{"formula": "Zn2Ni6Pt", "sg": "C2/m", "case": "(100) surface, 3.8 Å slab", "xc": "vdW-DF", "work function [eV]": 3.78}
{"formula": "FeCrSi", "sg": "F-43m", "case": "(110) surface, 9.4 Å slab", "xc": "TM", "work function [eV]": 4.67}
{"formula": "Al2AgNi", "sg": "P4/mmm", "case": "(110) surface, 6.1 Å slab", "xc": "TM", "work function [eV]": 4.59}
{"formula": "RuMo5Nb6", "sg": "Immm", "case": "(001) surface, 6.8 Å slab", "xc": "HSE", "work function [eV]": 4.70}
{"formula": "MgSc2Pd3", "sg": "P-3m1", "case": "(10-10) surface, 11.9 Å film", "xc": "r²SCAN", "work function [eV]": 3.57}
{"formula": "AlAu2Pd2", "sg": "I4/mmm", "case": "(001) surface, 9.0 Å slab", "xc": "mBEEF", "work function [eV]": 5.13}
{"formula": "InAg2Ca", "case": "(10-10) film, with a thickness of about 8 Å, orientation given in the ordered crystal's own axes", "xc": "r²SCAN", "work function [eV]": 3.38}
{"formula": "dimagnesium silicide", "sg": "Fm-3m", "case": "(311) surface, 5.7 Å slab", "xc": "N12", "work function [eV]": 4.15}
{"formula": "TaZr3Se8", "sg": "R-3m", "case": "sheet, layer count 2", "xc": "HISS", "work function [eV]": 5.08}
{"formula": "Y2GeAs", "sg": "Cmcm", "case": "(001) surface, 7.9 Å slab", "xc": "GGA-PBEsol", "work function [eV]": 3.43}
{"formula": "BiCu2Ba2S5", "sg": "C2/m", "case": "(010) surface, 4.0 Å slab", "xc": "r2SCAN+D3(BJ)-ATM", "work function [eV]": 4.32}
{"formula": "Cu2NiRu", "sg": "R3m", "case": "(11-20) surface, 5.1 Å slab", "xc": "HSE", "remark": "doubtful: the cells may be in different spin or electronic states, so their differences needn't come from the stated change", "work function [eV]": 4.27}
{"formula": "HfTeSe4", "case": "yttrium substitutional on hafnium (Y_Hf) in a sheet, 25% Y doping", "xc": "HSE", "work function [eV]": 6.08}
{"formula": "Mn3B4", "sg": "Immm", "case": "(100) surface, 4.4 Å film", "xc": "r²SCAN", "remark": "doubtful", "work function [eV]": 4.49}
{"formula": "NiY2Si2", "case": "(001) film, with a thickness of about 9 Å, orientation given in the ordered crystal's own axes", "xc": "r²SCAN", "work function [eV]": 3.02}
{"formula": "Cu3Ge", "sg": "I4/mmm", "case": "(100) surface, 3.7 Å film", "experiment": "Cu3Ge (Pmmn): work function = 4.47 eV (epitaxial film on sapphire, average value, Kelvin probe force microscopy)", "xc": "GGA-PBEsol", "work function [eV]": 4.41}